ωB97M-V/SMD//B3LYP-D4 with no outer waters gives aqueous [Hg(SO4)(OH)(H2O)2]⁻ (distorted seesaw, singlet, ligand bound by 1 sulfuryl O; ligand, in any protonation state: sulfate) a Hg IAO atomic charge of 1.37 e, a total IAO charge on coordinated SO<sub>4</sub> of -1.62 e, a net charge of the coordinated OH group in the intrinsic atomic orbital basis of -0.65 e, an average H2O ligand charge (IAO) of -0.05 e and a highest IAO charge on any H atom of 0.410 e.